DFT results

At the r2SCAN+rVV10 level, VMo3Se8 (P-6m2) shows an electrons per atom (filled shells, V 3d) of 3.8, a band centre from the Fermi level (filled shells, V 3d) of -2.49 eV, an electrons per atom (filled shells, Mo 4d) of 5.2, a band centre from the Fermi level (filled shells, Mo 4d) of -2.99 eV, an electrons per atom (filled shells, Se 4p) of 4.2 and a band centre from the Fermi level (filled shells, Se 4p) of -3.48 eV.